According to DFT (r2SCAN), B2 CoGa has a lattice constant a of 2.844 angstrom. As measured, it has a = 2.875 Å (B2).
According to r²SCAN+SOC, a Cd-on-Sc substitution in CsCl-type ScAu (1 out of 16) has a density of states within about 0.4 eV of the Fermi energy of 0.645 states/eV per atom.
At the hybrid DFT (HSE06) level, a neutral missing Te atom (3-fold site) in tetragonal Al2Te3 [I41md, No. 109] (calculated in a cell of 40 atoms) shows a mean outward displacement of first-shell atoms from the defect site of -0.345 angstrom and a displacement d_max of the most displaced host atom of 0.621 angstrom.
At the vdW-DF-cx level, the (010) surface plane of monoclinic CdZnSSe [Pm, No. 6] (thickness t = 10.1 Å) shows an ionization potential (IP) of 5.80 eV.